Within ωB97M-V/SMD//B3LYP-D4, the H3PO4-facilitated reaction of water with SiH(SiH3)2-SiH3 (a silicon cluster model) that breaks the Si–Si bond in aqueous solution (plus 3 explicit H2O, etchant conc. 1 M, proceeding associatively) (remark: this method missed its lab check; the change with temperature is unreliable) is found to have an activation free energy at 80 °C (largest rise from the reactants or any earlier minimum) of 172.8 kJ/mol, a decadic logarithm of the Eyring–Polanyi rate per bond in s⁻¹ at 80 °C with etchant at 1 mol dm⁻³ of -12.7, an activation free energy at 160 °C (largest rise from the reactants or any earlier minimum) of 189.0 kJ/mol and a decadic logarithm of the Eyring–Polanyi rate per bond in s⁻¹ at 160 °C with etchant at 1 mol dm⁻³ of -9.8.
Within ωB97M-V/SMD//B3LYP-D4, the hydrolysis of the Ge-Ge bond in GeH(GeH3)(OH)-GeH3 (a cluster model of germanium) in aqueous solution (neat H₂O, direct path not via an adduct, 3 added explicit H₂O) (remark: this method missed its lab check; the change with temperature is unreliable; ωB97M-V's barriers for Ge and SiGe are far above those from measured etch rates) is found to have an activation free energy at 80 °C (largest rise from the reactants or any earlier minimum) of 150.1 kJ/mol, a log10 of the reaction rate per bond in 1/s from the Eyring equation for pure water at 80 °C of -9.3, an activation free energy at 160 °C (largest rise from the reactants or any earlier minimum) of 162.6 kJ/mol and a log10 of the reaction rate per bond in 1/s from the Eyring equation for pure water at 160 °C of -6.6.
Within ωB97M-V/SMD//B3LYP-D4, the B-O bond-breaking reaction of water with the borosilicate glass model B(OH)F-OSi(OH)3 in aqueous solution (+3 explicit H2O, pure H2O, associative) (remark: this method missed its lab check; the change with temperature is unreliable) is found to have an activation free energy at 80 °C (largest rise from the reactants or any earlier minimum) of 39.0 kJ/mol, a log10 of the reaction rate per bond in 1/s from the Eyring equation for pure water at 80 °C of 7.1, an activation free energy at 160 °C (largest rise from the reactants or any earlier minimum) of 53.6 kJ/mol and a log10 of the reaction rate per bond in 1/s from the Eyring equation for pure water at 160 °C of 6.5.
the wet-chemical oxidation of the Ge-Ge bond in a Ge(GeH3)2F-GeH3 cluster representing germanium by aqueous HO2⁻ (1 M etchant, +3 explicit H2O, multi-step oxidation) was studied in ωB97M-V/SMD//B3LYP-D4 (remark: this method missed its lab check; the change with temperature is unreliable; ωB97M-V's barriers for Ge and SiGe are far above those from measured etch rates), where its activation free energy at 80 °C (largest rise from the reactants or any earlier minimum) equals 86.4 kJ/mol and its decadic logarithm of the Eyring–Polanyi rate per bond in s⁻¹ at 80 °C with etchant at 1 mol dm⁻³ equals 0.1.
Within ωB97M-V/SMD//B3LYP-D4, aqueous acid attack by H3O⁺ on cluster-modeled SiO2 (Si(OH)2F-OSiH3) with hydrolytic Si-O bond rupture (plus 2 explicit H2O, etchant conc. 1 M, proceeding associatively) (remark: this method missed its lab check; the change with temperature is unreliable; probably too high, as the hydronium must stay beside the bond) is found to have an activation free energy at 80 °C (largest rise from the reactants or any earlier minimum) of 88.2 kJ/mol, a decadic logarithm of the Eyring–Polanyi rate per bond in s⁻¹ at 80 °C with etchant at 1 mol dm⁻³ of -0.2, an activation free energy at 160 °C (largest rise from the reactants or any earlier minimum) of 102.3 kJ/mol and a decadic logarithm of the Eyring–Polanyi rate per bond in s⁻¹ at 160 °C with etchant at 1 mol dm⁻³ of 0.6.
Within ωB97M-V/SMD//B3LYP-D4, the cleavage of the V–O bond by aqueous F⁻ in the VO(OH)2-OVO(OH)2 cluster model of V2O5 (3 added explicit waters, c(etchant) = 1 mol/L, via initial addition of the new group to the metal) (remark: this method missed its lab check; the change with temperature is unreliable; the metal has fewer neighbors than in many solids, so may react far more easily than its film; the metal may hold too few waters; ωB97M-V's barriers on metals are below measured ones; forms with a further bridge, which can be much lower, were left out) is found to have an activation free energy at 80 °C (largest rise from the reactants or any earlier minimum) of 44.7 kJ/mol and a decadic logarithm of the Eyring–Polanyi rate per bond in s⁻¹ at 80 °C with etchant at 1 mol dm⁻³ of 6.3.
Within ωB97M-V/SMD//B3LYP-D4, the aqueous cleavage of the Si-N bond of Si(SiH3)2(NH2)-NHSiH3 (a cluster model of silicon-rich nitride) by acid hydrolysis with H3O⁺ (plus 3 explicit H2O, etchant conc. 1 M, proceeding associatively) (remark: this method missed its lab check; the change with temperature is unreliable; ωB97M-V's Si-N barriers are far below those from measured etch rates) is found to have an activation free energy at 80 °C (largest rise from the reactants or any earlier minimum) of 35.4 kJ/mol, a decadic logarithm of the Eyring–Polanyi rate per bond in s⁻¹ at 80 °C with etchant at 1 mol dm⁻³ of 7.6, an activation free energy at 160 °C (largest rise from the reactants or any earlier minimum) of 52.5 kJ/mol and a decadic logarithm of the Eyring–Polanyi rate per bond in s⁻¹ at 160 °C with etchant at 1 mol dm⁻³ of 6.6.
Within ωB97M-V/SMD//B3LYP-D4, the aqueous cleavage of the Si-N bond of SiF3-N(SiH3)2 (a cluster model of silicon nitride) by HF with HCl (3 further explicit waters, etchant at 1 mol/L, its parts already together, associative path) (remark: this method missed its lab check; the change with temperature is unreliable; ωB97M-V's Si-N barriers are far below those from measured etch rates) is found to have an activation free energy at 80 °C (largest rise from the reactants or any earlier minimum) of 50.7 kJ/mol and a base-10 logarithm of the per-bond Eyring rate in s⁻¹ at 80 °C and a pre-associated etchant concentration of 1 mol L⁻¹ of 5.4.
Within ωB97M-V/SMD//B3LYP-D4, Si–O bond cleavage in SiF3-OSi(OH)3 (a cluster model of SiO2) by NH3 in aqueous solution (plus 3 explicit H2O, etchant conc. 1 M, proceeding associatively) (remark: this method missed its lab check; the change with temperature is unreliable) is found to have an effective activation Gibbs energy at 80 °C (maximum rise above the lowest preceding minimum, reactants and off-path minima included) of 71.6 kJ/mol and a decadic logarithm of the Eyring–Polanyi rate per bond in s⁻¹ at 80 °C with etchant at 1 mol dm⁻³ of 2.3.
Within ωB97M-V/SMD//B3LYP-D4, Sc–N bond cleavage in Sc(OH)2(H2O)-NHSc(OH)2(H2O) (a cluster model of ScN) by HCl in aqueous solution (explicit solvation by 3 extra waters, 1 molar etchant in preassociated form, bond from metal to entering group formed first) (remark: this method missed its lab check; the change with temperature is unreliable; the metal has fewer neighbors than in many solids, so may react far more easily than its film; the metal may hold too few waters; ωB97M-V's barriers on metals are below measured ones; forms with a further bridge, which can be much lower, were left out) is found to have an activation free energy at 80 °C (largest rise from the reactants or any earlier minimum) of 68.3 kJ/mol and a base-10 logarithm of the per-bond Eyring rate in s⁻¹ at 80 °C and a pre-associated etchant concentration of 1 mol L⁻¹ of 2.8.
the aqueous cleavage of the Si-Ge bond of Si(OSiH3)2(GeH3)-GeH3 (a cluster model of SiGe under its native oxide) by HF (plus 3 explicit H2O, etchant conc. 1 M, proceeding associatively) was studied in ωB97M-V/SMD//B3LYP-D4 (remark: this method missed its lab check; the change with temperature is unreliable; ωB97M-V's barriers for Ge and SiGe are far above those from measured etch rates), where its activation free energy at 80 °C (largest rise from the reactants or any earlier minimum) equals 75.9 kJ/mol and its decadic logarithm of the Eyring–Polanyi rate per bond in s⁻¹ at 80 °C with etchant at 1 mol dm⁻³ equals 1.6.
aqueous acid attack by H3O⁺ on cluster-modeled SiBN (Si(NH2)3-NHBH2) with hydrolytic Si-N bond rupture (plus 3 explicit H2O, etchant conc. 1 M, proceeding associatively) was studied in ωB97M-V/SMD//B3LYP-D4 (remark: this method missed its lab check; the change with temperature is unreliable; probably overstates the barrier, as another protonated group would leave first; ωB97M-V's Si-N barriers are far below those from measured etch rates), where its activation free energy at 80 °C (largest rise from the reactants or any earlier minimum) equals 122.5 kJ/mol, its decadic logarithm of the Eyring–Polanyi rate per bond in s⁻¹ at 80 °C with etchant at 1 mol dm⁻³ equals -5.2, its activation free energy at 160 °C (largest rise from the reactants or any earlier minimum) equals 123.6 kJ/mol and its decadic logarithm of the Eyring–Polanyi rate per bond in s⁻¹ at 160 °C with etchant at 1 mol dm⁻³ equals -2.0.
the hydrolysis of the Ge-Ge bond in Ge(GeH3)(OH)2-GeH3 (a cluster model of germanium) in aqueous solution (+3 explicit H2O, pure H2O, associative) was studied in ωB97M-V/SMD//B3LYP-D4 (remark: this method missed its lab check; the change with temperature is unreliable; ωB97M-V's barriers for Ge and SiGe are far above those from measured etch rates), where its activation free energy at 80 °C (largest rise from the reactants or any earlier minimum) equals 145.6 kJ/mol, its log10 of the reaction rate per bond in 1/s from the Eyring equation for pure water at 80 °C equals -8.7, its activation free energy at 160 °C (largest rise from the reactants or any earlier minimum) equals 160.4 kJ/mol and its log10 of the reaction rate per bond in 1/s from the Eyring equation for pure water at 160 °C equals -6.4.
Within ωB97M-V/SMD//B3LYP-D4, aqueous-phase scission of the germanium–silicon bond in GeH2(SiH3)-SiH3 (a molecular model for SiGe) by the NH2O⁻ ion (3 more waters included explicitly, 1 mol dm⁻³ etchant, proceeds directly with no adduct) (remark: this method missed its lab check; the change with temperature is unreliable; ωB97M-V's barriers for Ge and SiGe are far above those from measured etch rates) is found to have an activation free energy at 80 °C (largest rise from the reactants or any earlier minimum) of 135.1 kJ/mol and a decadic logarithm of the Eyring–Polanyi rate per bond in s⁻¹ at 80 °C with etchant at 1 mol dm⁻³ of -7.1.
the aqueous cleavage of the Si-Sn bond of Si(OH)3-SnH3 (a cluster model of SiGeSn) by F⁻ (3 further explicit waters, etchant at 1 mol/L, associative path) was studied in ωB97M-V/SMD//B3LYP-D4 (remark: this method missed its lab check; the change with temperature is unreliable), where its activation free energy at 80 °C (largest rise from the reactants or any earlier minimum) equals 42.9 kJ/mol and its decadic logarithm of the Eyring–Polanyi rate per bond in s⁻¹ at 80 °C with etchant at 1 mol dm⁻³ equals 6.5.
Within ωB97M-V/SMD//B3LYP-D4, the aqueous cleavage of the Si-Si bond of Si(OH)3-SiH3 (a cluster model of silicon) by water (1 further explicit water, in pure water, associative path) (remark: this method missed its lab check; the change with temperature is unreliable) is found to have an activation free energy at 80 °C (largest rise from the reactants or any earlier minimum) of 119.9 kJ/mol, a log10 of the reaction rate per bond in 1/s from the Eyring equation for pure water at 80 °C of -4.9, an activation free energy at 160 °C (largest rise from the reactants or any earlier minimum) of 130.7 kJ/mol and a log10 of the reaction rate per bond in 1/s from the Eyring equation for pure water at 160 °C of -2.8.
the aqueous cleavage of the Si-N bond of Si(OH)3-NHSi(OH)3 (a cluster model of silicon nitride) by F⁻ (3 further explicit waters, etchant at 1 mol/L, associative path) was studied in ωB97M-V/SMD//B3LYP-D4 (remark: this method missed its lab check; the change with temperature is unreliable; ωB97M-V's Si-N barriers are far below those from measured etch rates), where its activation free energy at 80 °C (largest rise from the reactants or any earlier minimum) equals 66.3 kJ/mol and its decadic logarithm of the Eyring–Polanyi rate per bond in s⁻¹ at 80 °C with etchant at 1 mol dm⁻³ equals 3.1.
aqueous-phase scission of the silicon–oxygen bond in Si(OH)3-OSi(OH)3 (a molecular model for SiO2) by the OH⁻ ion (plus 3 explicit H2O, etchant conc. 1 M, proceeding associatively) was studied in ωB97M-V/SMD//B3LYP-D4 (remark: this method missed its lab check; the change with temperature is unreliable), where its activation free energy at 80 °C (largest rise from the reactants or any earlier minimum) equals 44.3 kJ/mol and its decadic logarithm of the Eyring–Polanyi rate per bond in s⁻¹ at 80 °C with etchant at 1 mol dm⁻³ equals 6.3.
the wet-chemical oxidation of the Ge-Ge bond in a GeF3-GeH3 cluster representing germanium by aqueous HO2⁻ (1 M etchant, +3 explicit H2O, multi-step oxidation) was studied in ωB97M-V/SMD//B3LYP-D4 (remark: this method missed its lab check; the change with temperature is unreliable; probably too high, as this functional overestimates saddles with a long O-O bond; ωB97M-V's barriers for Ge and SiGe are far above those from measured etch rates), where its activation free energy at 80 °C (largest rise from the reactants or any earlier minimum) equals 91.5 kJ/mol and its decadic logarithm of the Eyring–Polanyi rate per bond in s⁻¹ at 80 °C with etchant at 1 mol dm⁻³ equals -0.7.
aqueous-phase scission of the germanium–silicon bond in Ge(OH)3-SiH3 (a molecular model for SiGe) by the HF2⁻ ion (plus 3 explicit H2O, etchant conc. 1 M, proceeding associatively) was studied in ωB97M-V/SMD//B3LYP-D4 (remark: this method missed its lab check; the change with temperature is unreliable; ωB97M-V's barriers for Ge and SiGe are far above those from measured etch rates), where its activation free energy at 80 °C (largest rise from the reactants or any earlier minimum) equals 173.7 kJ/mol and its decadic logarithm of the Eyring–Polanyi rate per bond in s⁻¹ at 80 °C with etchant at 1 mol dm⁻³ equals -12.8.
Within ωB97M-V/SMD//B3LYP-D4, the NH3-facilitated reaction of water with SiH2(SiH3)-SiH3 (a silicon cluster model) that breaks the Si–Si bond in aqueous solution (plus 3 explicit H2O, etchant conc. 1 M, proceeding associatively) (remark: this method missed its lab check; the change with temperature is unreliable) is found to have an activation free energy at 80 °C (largest rise from the reactants or any earlier minimum) of 95.1 kJ/mol and a decadic logarithm of the Eyring–Polanyi rate per bond in s⁻¹ at 80 °C with etchant at 1 mol dm⁻³ of -1.2.
Within ωB97M-V/SMD//B3LYP-D4, the aqueous cleavage of the Si-O bond of Si-OH at a corner of the cube Si8O12, whose other corners bear H (a cluster model of SiO2) by HF (plus 3 explicit H2O, etchant conc. 1 M, proceeding associatively) (remark: this method missed its lab check; the change with temperature is unreliable) is found to have an activation free energy at 80 °C (largest rise from the reactants or any earlier minimum) of 55.0 kJ/mol and a decadic logarithm of the Eyring–Polanyi rate per bond in s⁻¹ at 80 °C with etchant at 1 mol dm⁻³ of 4.7.
Within ωB97M-V/SMD//B3LYP-D4, Si–H bond cleavage in Si(OH)F2-H by HF in aqueous solution (plus 3 explicit H2O, etchant conc. 1 M, proceeding associatively) (remark: this method missed its lab check; the change with temperature is unreliable) is found to have an activation free energy at 80 °C (largest rise from the reactants or any earlier minimum) of 72.4 kJ/mol and a decadic logarithm of the Eyring–Polanyi rate per bond in s⁻¹ at 80 °C with etchant at 1 mol dm⁻³ of 2.2.
Within ωB97M-V/SMD//B3LYP-D4, the aqueous reaction in which H2O2 combined with HCl oxidizes the silicon–silicon bond of Si(SiH3)(OH)2-SiH3 (a molecular model of silicon) (extra explicit H2O: 3, etchant: 1 M and preassociated, oxidation: multistep) (remark: this method missed its lab check; the change with temperature is unreliable) is found to have an activation free energy at 80 °C (largest rise from the reactants or any earlier minimum) of 99.7 kJ/mol and a base-10 logarithm of the per-bond Eyring rate in s⁻¹ at 80 °C and a pre-associated etchant concentration of 1 mol L⁻¹ of -1.9.
the reaction in which H3PO4 cleaves the Sn–N bond of Sn(OH)3-NHSn(OH)3, a model fragment of an oxidised tin nitride surface, in an aqueous medium (3 added explicit waters, c(etchant) = 1 mol/L, via initial addition of the new group to the metal) was studied in ωB97M-V/SMD//B3LYP-D4 (remark: this method missed its lab check; the change with temperature is unreliable; rough, as its top isn't a saddle; the metal has fewer neighbors than in many solids, so may react far more easily than its film; the metal may hold too few waters; ωB97M-V's barriers on metals are below measured ones; forms with a further bridge, which can be much lower, were left out), where its activation free energy at 80 °C (largest rise from the reactants or any earlier minimum) equals 61.0 kJ/mol, its decadic logarithm of the Eyring–Polanyi rate per bond in s⁻¹ at 80 °C with etchant at 1 mol dm⁻³ equals 3.9, its activation free energy at 160 °C (largest rise from the reactants or any earlier minimum) equals 60.6 kJ/mol and its decadic logarithm of the Eyring–Polanyi rate per bond in s⁻¹ at 160 °C with etchant at 1 mol dm⁻³ equals 5.6.
Within ωB97M-V/SMD//B3LYP-D4, the aqueous cleavage of the Si-N bond of Si(NH2)2F-NHSiH3 (a cluster model of silicon nitride) by H2F3⁻ (3 further explicit waters, etchant at 1 mol/L, associative path) (remark: this method missed its lab check; the change with temperature is unreliable; probably overstates the barrier, as another protonated group would leave first; ωB97M-V's Si-N barriers are far below those from measured etch rates) is found to have an activation free energy at 80 °C (largest rise from the reactants or any earlier minimum) of 45.8 kJ/mol and a decadic logarithm of the Eyring–Polanyi rate per bond in s⁻¹ at 80 °C with etchant at 1 mol dm⁻³ of 6.1.
Within ωB97M-V/SMD//B3LYP-D4, the aqueous cleavage of the Ti-N bond of Ti(NH2)3-NHTi(NH2)3 (a cluster model of a nitrogen-rich nitride of Ti) by HF2⁻ (3 added explicit waters, c(etchant) = 1 mol/L, via initial addition of the new group to the metal) (remark: this method missed its lab check; the change with temperature is unreliable; the metal has fewer neighbors than in many solids, so may react far more easily than its film; the metal may hold too few waters; ωB97M-V's barriers on metals are below measured ones; forms with a further bridge, which can be much lower, were left out) is found to have an effective activation Gibbs energy at 80 °C (maximum rise above the lowest preceding minimum, reactants and off-path minima included) of 45.5 kJ/mol and a decadic logarithm of the Eyring–Polanyi rate per bond in s⁻¹ at 80 °C with etchant at 1 mol dm⁻³ of 6.1.
Within ωB97M-V/SMD//B3LYP-D4, aqueous-phase scission of the indium–oxygen bond in InF2(H2O)-OIn(OH)2(H2O) (a molecular model for In2O3) by the OH⁻ ion (hydrolysis reaction, 3 additional explicit waters, etchant concentration 1 mol/L) (remark: this method missed its lab check; the change with temperature is unreliable; the metal has fewer neighbors than in many solids, so may react far more easily than its film; the metal may hold too few waters; ωB97M-V's barriers on metals are below measured ones; forms with a further bridge, which can be much lower, were left out) is found to have an activation free energy at 80 °C (largest rise from the reactants or any earlier minimum) of 44.9 kJ/mol and a decadic logarithm of the Eyring–Polanyi rate per bond in s⁻¹ at 80 °C with etchant at 1 mol dm⁻³ of 6.2.
the aqueous cleavage of the Ge-Si bond of GeH2(SiH3)-SiH3 (a cluster model of SiGe) by water (helped by H3PO4) (3 further explicit waters, etchant at 1 mol/L, direct path with no adduct) was studied in ωB97M-V/SMD//B3LYP-D4 (remark: this method missed its lab check; the change with temperature is unreliable; ωB97M-V's barriers for Ge and SiGe are far above those from measured etch rates), where its activation free energy at 80 °C (largest rise from the reactants or any earlier minimum) equals 217.4 kJ/mol, its decadic logarithm of the Eyring–Polanyi rate per bond in s⁻¹ at 80 °C with etchant at 1 mol dm⁻³ equals -19.3, its activation free energy at 160 °C (largest rise from the reactants or any earlier minimum) equals 232.3 kJ/mol and its decadic logarithm of the Eyring–Polanyi rate per bond in s⁻¹ at 160 °C with etchant at 1 mol dm⁻³ equals -15.1.
the aqueous oxidation of the Si-Si bond of Si(BH3⁻)(SiH3)(OH)-SiH3 (a cluster model of silicon with boron) by HO2⁻ (1 M etchant, +3 explicit H2O, multi-step oxidation) was studied in ωB97M-V/SMD//B3LYP-D4 (remark: this method missed its lab check; the change with temperature is unreliable; continuum solvation is poor at so high a charge), where its activation free energy at 80 °C (largest rise from the reactants or any earlier minimum) equals 70.2 kJ/mol and its decadic logarithm of the Eyring–Polanyi rate per bond in s⁻¹ at 80 °C with etchant at 1 mol dm⁻³ equals 2.5.
the aqueous oxidation of the Si-H bond of Si(SiH3)F2-H (a cluster model of silicon) by peracetic acid (3 further explicit waters, etchant at 1 mol/L, multistep oxidation) was studied in ωB97M-V/SMD//B3LYP-D4 (remark: this method missed its lab check; the change with temperature is unreliable), where its activation free energy at 80 °C (largest rise from the reactants or any earlier minimum) equals 86.5 kJ/mol and its decadic logarithm of the Eyring–Polanyi rate per bond in s⁻¹ at 80 °C with etchant at 1 mol dm⁻³ equals 0.1.
the aqueous cleavage of the Si-B bond of SiH2(OH)-BH3⁻ (a cluster model of boron-doped silicon) by water (neat H₂O, direct path not via an adduct, 3 added explicit H₂O) was studied in ωB97M-V/SMD//B3LYP-D4 (remark: this method missed its lab check; the change with temperature is unreliable), where its activation free energy at 80 °C (largest rise from the reactants or any earlier minimum) equals 155.2 kJ/mol, its log10 of the reaction rate per bond in 1/s from the Eyring equation for pure water at 80 °C equals -10.1, its activation free energy at 160 °C (largest rise from the reactants or any earlier minimum) equals 168.1 kJ/mol and its log10 of the reaction rate per bond in 1/s from the Eyring equation for pure water at 160 °C equals -7.3.